Computed values

We ran GW (G0W0@r2SCAN) on Be8Ge8BiAs3P12 in C2 (start: r²SCAN) and found that its computed energy gap is 1.38 eV.

When KAuTe in P6$_{3}$/mmc is calculated with r²SCAN, the bulk elastic modulus is 32 GPa.